DFT results

According to HSE06 on r2SCAN geometries, an O atom (of a hydroxyl; neighbours Ga at 2.15 Å (which has 3 O), In at 2.30 Å (5 O), In at 2.40 Å (6 O); H at 0.973 Å; 0.97 Å from the defect) at interstitial H (charge -1; as a hydroxyl; nearest metals In at 2.5 Å, Ga at 2.6 Å, Ga at 2.7 Å, In at 2.8 Å and Ga at 2.9 Å) in amorphous InGaZnO4 (a-InGaZnO4) (remark: such values missed their lab check; a learned potential made the glass; metals trap two of the electrons, and in HSE06 such forms are almost never as stable as charge +1) has a quadrupole coupling C_Q of ¹⁷O of -5.05 MHz and a field-gradient asymmetry η of 0.43.